First-principles data

Task: estimate the r²SCAN+rVV10 result for rhombohedral La$_{6}$MoO$_{12}$ (0001) in R-3, rhombohedral.
Answer: surface energy 0.84 J/m²

Task: estimate the DFT (r2SCAN) result for orthorhombic CsCuHfSe$_{3}$ (130) in Cmcm, orthorhombic.
Answer: surface energy 0.34 J/m²